Computed values

amorphous In-Ga-Zn oxide (In:Ga:Zn = 2:2:1), O atom (bonded to 1 In, 1 Ga and 2 Zn at 1.88 to 2.18 Å), defect-free, quenched sample 5 / HSE06 on r2SCAN geometries (remark: such values missed their lab check; a learned potential made the glass) / ¹⁷O quadrupolar coupling constant C_Q: 2.68 MHz
amorphous In-Ga-Zn oxide (In:Ga:Zn = 1:1:2), O atom (bonded to 2 In, 1 Ga and 1 Zn; to 2 In and 1 Ga without the defect; 3.46 Å from the defect) at an O vacancy (charge 0; the missing O was bonded to 1 In and 3 Zn; nearest metals In at 1.6 Å, Zn at 1.8 Å, Zn at 2.3 Å, Zn at 2.4 Å and Ga at 3.6 Å) / HSE06 on r2SCAN geometries (remark: such values missed their lab check; a learned potential made the glass) / ¹⁷O quadrupolar coupling constant C_Q: 4.35 MHz
amorphous InGaZnO4, O atom (neighbours Ga at 1.85 Å (which has 5 O), Ga at 1.89 Å (5 O), Zn at 1.92 Å (5 O); 3.03 Å from the defect) at an O vacancy holding two H (charge 0; as two H on metals; the missing O was bonded to 1 Ga and 2 Zn; nearest metals Zn at 1.5 Å, Zn at 2.7 Å, Zn at 2.8 Å, Zn at 3.5 Å and Ga at 3.5 Å) / LAK on r2SCAN geometries (remark: such values missed their lab check; a learned potential made the glass; the structure isn't a minimum in HSE06; includes a lasting rearrangement of the glass) / ¹⁷O quadrupolar coupling constant C_Q: 4.93 MHz / EFG asymmetry parameter η: 0.26
amorphous multicomponent oxide with In, Ga and Zn cations in a mole ratio of 3:1:1, O atom (bonded to 3 In and 1 Zn at 2.09 to 2.23 Å), defect-free, quenched sample 4 / r2SCAN (remark: such values missed their lab check; a learned potential made the glass) / ¹⁷O quadrupolar coupling constant C_Q: 3.82 MHz / EFG asymmetry parameter η: 0.21
amorphous Ga-Zn oxide (Ga:Zn = 1:2), O atom (bonded to 1 Ga and 2 Zn; to 2 Ga and 2 Zn without the defect; 3.09 Å from the defect) at interstitial H (charge -1; as H on metal; nearest metals Zn at 1.6 Å, Zn at 1.8 Å, Ga at 2.8 Å, Ga at 2.9 Å and Ga at 3.1 Å) / r2SCAN (remark: such values missed their lab check; a learned potential made the glass; usually not the lowest form at this charge) / ¹⁷O quadrupolar coupling constant C_Q: -3.33 MHz / EFG asymmetry parameter η: 0.24
amorphous In-Ga-Zn oxide (In:Ga:Zn = 2:1:1), O atom (neighbours In at 2.01 Å (which has 5 O), In at 2.12 Å (4 O), In at 2.15 Å (6 O); 3.02 Å from the defect) at an O vacancy (charge 0; the missing O was bonded to 3 In and 1 Ga; nearest metals In at 1.8 Å, Ga at 1.9 Å, In at 2.6 Å, In at 3.4 Å and In at 3.6 Å) / r2SCAN (remark: such values missed their lab check; a learned potential made the glass) / ¹⁷O quadrupolar coupling constant C_Q: 4.51 MHz / EFG asymmetry parameter η: 0.41
amorphous multicomponent oxide with In, Ga and Zn cations in a mole ratio of 2:1:3, O atom (bonded to 1 In and 3 Zn at 1.97 to 2.14 Å), defect-free, quenched sample 2 / r2SCAN (remark: such values missed their lab check; a learned potential made the glass; the sign means little, as η is near 1) / ¹⁷O quadrupolar coupling constant C_Q: 2.71 MHz / EFG asymmetry parameter η: 0.90
amorphous multicomponent oxide with In, Ga and Zn cations in a mole ratio of 10:1:1, O atom (bonded to 4 In at 2.17 to 2.41 Å), defect-free, quenched sample 2 / LAK on r2SCAN geometries (remark: such values missed their lab check; a learned potential made the glass) / ¹⁷O quadrupolar coupling constant C_Q: -2.57 MHz
amorphous multicomponent oxide with In, Ga and Zn cations in a mole ratio of 2:1:2, O atom (bonded to 2 In, 1 Ga and 1 Zn; 3.45 Å from the defect) at an O vacancy (charge 0; the missing O was bonded to 2 In and 2 Zn; nearest metals In at 2.0 Å, In at 2.2 Å, Zn at 2.6 Å, Zn at 3.1 Å and In at 3.7 Å) / LAK on r2SCAN geometries (remark: such values missed their lab check; a learned potential made the glass; it may ionize in a larger cell) / ¹⁷O quadrupolar coupling constant C_Q: -0.61 MHz
amorphous In-Ga oxide (In:Ga = 3:1), O atom (bonded to 2 In and 2 Ga at 1.85 to 2.38 Å), defect-free, quenched sample 4 / r2SCAN (remark: such values missed their lab check; a learned potential made the glass) / ¹⁷O quadrupolar coupling constant C_Q: 3.09 MHz / EFG asymmetry parameter η: 0.52
amorphous ternary oxide containing indium and zinc in a mole ratio of 1 to 3, O atom (bonded to 2 In and 2 Zn at 1.90 to 2.19 Å), defect-free, quenched sample 2 / LAK on r2SCAN geometries (remark: such values missed their lab check; a learned potential made the glass) / ¹⁷O quadrupolar coupling constant C_Q: 2.45 MHz
amorphous multicomponent oxide with In, Ga and Zn cations in a mole ratio of 3:1:2, O atom (bonded to 1 In, 1 Ga and 2 Zn; 3.65 Å from the defect) at interstitial H (charge -1; as a hydroxyl; nearest metals Zn at 2.4 Å, Zn at 2.4 Å, In at 2.6 Å, In at 2.7 Å and In at 2.9 Å) / HSE06 on r2SCAN geometries (remark: such values missed their lab check; a learned potential made the glass; the structure isn't a minimum in HSE06; it may ionize in a larger cell; metals trap two of the electrons, and in HSE06 such forms are almost never as stable as charge +1; includes a lasting rearrangement of the glass) / ¹⁷O quadrupolar coupling constant C_Q: 3.36 MHz
amorphous In2O3, O atom (neighbours In at 2.12 Å (which has 5 O), In at 2.15 Å (5 O), In at 2.24 Å (4 O), In at 2.43 Å (5 O); 2.59 Å from the defect) at interstitial H (charge -1; as H on metal; nearest metals In at 1.9 Å, In at 1.9 Å, In at 2.6 Å, In at 2.6 Å and In at 3.8 Å) / HSE06 on r2SCAN geometries (remark: such values missed their lab check; a learned potential made the glass; usually not the lowest form at this charge) / ¹⁷O quadrupolar coupling constant C_Q: 2.15 MHz / EFG asymmetry parameter η: 0.65
amorphous In-Ga-Zn oxide (In:Ga:Zn = 2:3:1), O atom (bonded to 2 In and 1 Ga at 1.84 to 2.11 Å), defect-free, quenched sample 1 / LAK on r2SCAN geometries (remark: such values missed their lab check; a learned potential made the glass) / ¹⁷O quadrupolar coupling constant C_Q: 5.29 MHz
amorphous multicomponent oxide with In, Ga and Zn cations in a mole ratio of 4:2:3, O atom (bonded to 1 In, 1 Ga and 1 Zn; 3.20 Å from the defect) at interstitial H (charge +1; as a hydroxyl; nearest metals Zn at 2.4 Å, Zn at 2.5 Å, Zn at 2.6 Å, In at 2.8 Å and In at 3.6 Å) / HSE06 on r2SCAN geometries (remark: such values missed their lab check; a learned potential made the glass; includes a lasting rearrangement of the glass) / ¹⁷O quadrupolar coupling constant C_Q: 3.74 MHz